molybdenum disulfide (MoS₂), isolated sheet, +0.5% uniaxial strain along a shortest lattice vector | Stillinger-Weber (force field) (remark: without LO-TO splitting) | highest zone-center phonon: 506 cm-1